Calculated properties

Q: What does SG4 give for tetragonal Zr8Pd (space group I4/mmm)?
A: The average volume per atom is 21.1 A^3/atom.

Q: What does DFT (PBEsol) give for tetragonal ordered In0.5Al0.25Ga0.25Te (space group I-42m)?
A: The average volume per atom is 29.5 A^3/atom.

Task: estimate the PET-OMat-S (machine-learned potential) result for Ge3Si11 (space group R3m).
Answer: average volume per atom 21.0 A^3/atom

Task: estimate the SOGGA11 result for tetragonal ordered MgSn0.5Ge0.5P2 (space group I-4).
Answer: average volume per atom 23.5 A^3/atom

Q: What does PBEsol+D3(BJ) give for tetragonal CdZn2SSe2 (space group I-4m2)?
A: The average volume per atom is 22.3 A^3/atom.

Task: estimate the DFT (PBEsol) result for rhombohedral In3O2 (space group R-3m).
Answer: average volume per atom 17.8 A^3/atom

Task: estimate the DFT (PBEsol) result for triclinic NbV2Fe3Ir3Ni3 (space group P-1) (remark: doubtful).
Answer: average volume per atom 12.3 A^3/atom

Task: estimate the r2SCAN meta-GGA result for cubic ScAuZn2 (space group Fm-3m).
Answer: average volume per atom 16.0 A^3/atom

Q: What does rSCAN give for hexagonal YPtAs (space group P-6m2)?
A: The average volume per atom is 20.3 A^3/atom.

Q: What does DFT (PBEsol) give for Cd5ZnTe3SSe2 (space group Cm)?
A: The average volume per atom is 29.3 A^3/atom.

Q: What does DFT-LDA give for WRuIrCo (space group Pmmm)?
A: The average volume per atom is 13.0 A^3/atom.

Q: What does SOGGA11 give for tetragonal SrMg2P2 (space group I4/mmm)?
A: The average volume per atom is 23.9 A^3/atom.